Calculated properties

optB86b-vdW on r²SCAN geometries run on Ta4N5 (I4/m), interstitial Be (remark: not checked against measurements) finished: E_sol(Be) vs. bulk Be = 0.61 eV